Calculated properties

According to optPBE-vdW, TeSe2 (P41212) has a median energy of optical excitations of 2.247 eV.